Calculated properties

## SrCu2As2 (100) in P4/nmm, slab thickness = 4.2 Å
DFT (r2SCAN) results
density of electronic states g(E) within roughly 0.2 eV on either side of the Fermi level: 0.400 states/eV per atom

## NiAuSnSb, slab model of the (11-20) surface, approximately 10 Å thick, indexed in the unit cell of the ordered structure
DFT (r2SCAN) results
density of electronic states g(E) within roughly 0.2 eV on either side of the Fermi level: 0.499 states/eV per atom

## V8Ru in I4/mmm
BLYP results
density of electronic states g(E) within roughly 0.2 eV on either side of the Fermi level: 1.279 states/eV per atom

## MgAgSn in F-43m
r2SCAN+SOC results
density of electronic states g(E) within roughly 0.2 eV on either side of the Fermi level: 0.346 states/eV per atom
average Fermi velocity: 9.905 10⁵ m/s

## V5Al2 in C2/m
r2SCAN-L results
density of electronic states g(E) within roughly 0.2 eV on either side of the Fermi level: 1.116 states/eV per atom

## ordered W0.5Mo0.5Ge2 (110) in P4/mmm, slab thickness = 11.7 Å
hybrid DFT (HSE06) results
density of electronic states g(E) within roughly 0.2 eV on either side of the Fermi level: 0.433 states/eV per atom

## Sr2N2Cl (010) in C2/c, slab thickness = 6.1 Å
DFT (LDA) results
density of electronic states g(E) within roughly 0.2 eV on either side of the Fermi level: 0.441 states/eV per atom

## Y2ScGa6 in P6/mmm
DFT-PBEsol results
density of electronic states g(E) within roughly 0.2 eV on either side of the Fermi level: 0.470 states/eV per atom